First-principles data

With r2SCAN+rVV10, we obtain for a single Rh adatom at an A step (with a square microfacet), with Bi in every second site of its edge, of Rh(111) (remark: this method missed its lab check on barriers; the adatom is metastable, as it's lower once it enters or rearranges the surface; the slab's magnetism may be an artefact; the added element's arrangement is assumed) an E_a for hopping on the upper terrace of 0.120 eV, an energy barrier for hops parallel to the step, at its lower edge of 0.622 eV, an E_hop for descent over the step (from the upper edge) of 1.359 eV, a ΔE_ES for the hopping mechanism, E_TS(descent) − E_TS(terrace) of 1.239 eV, a step-descent barrier by exchange, from the upper step edge of 0.458 eV and an ES barrier for descent by exchange, E_saddle(step) − E_saddle(terrace) of 0.338 eV.